[DFT-PBEsol] Al₅HfNi (P4/mmm), neutral missing Ni atom (VNi), 28-atom cell, chemical potentials of the pure elements: formation enthalpy = 2.16 eV
[r2SCAN+rVV10] AcMnOTe2 (C2/m), neutral Ac interstitial, 30-atom cell, from the pure elements (remark: not the ground state; doubtful: it includes the strain energy of another functional's geometry): formation enthalpy = -0.24 eV
[r2SCAN+D3(BJ)] STe (P2₁2₁2₁), neutral S antisite on the Te site (STe) (site 1 of 2), 32-atom cell, S-rich growth conditions: formation enthalpy = 0.03 eV
[OFR2] TaW₂ (I4/mmm), neutral missing W atom (VW), 27-atom cell, W-rich growth conditions (remark: doubtful: it includes the strain energy of another functional's geometry): formation enthalpy = 4.07 eV
[r2SCAN+rVV10] SiTaTe (P4/nmm), neutral Si antisite on the Te site (SiTe), 24-atom cell, chemical potentials of the pure elements: formation enthalpy = 1.47 eV
[DFT-HSE06] Cr₄CuS₈Zn (I-4m2), neutral missing Cr atom (VCr), 28-atom cell, chemical potentials of the pure elements (remark: doubtful: it includes the strain energy of another functional's geometry): formation enthalpy = 5.87 eV
[DFT-PBEsol] Al₃FeIr₄ (P4/mmm), neutral missing Al atom (VAl) (site 3 of 3), 32-atom cell, chemical potentials of the pure elements: formation enthalpy = 2.52 eV
[DFT-r2SCAN] As₃CuIr₄La₂ (P-4m2), neutral As antisite on the Ir site (AsIr) (site 2 of 3), 40-atom cell, chemical potentials of the pure elements: formation enthalpy = 1.62 eV